Calculated properties

Calculations on a neutral Cu vacancy in Ba2UCu2S5 (C2/m) (30-atom cell, from the pure elements) with SevenNet-0 (machine-learned potential) yield a formation energy of 0.2 eV.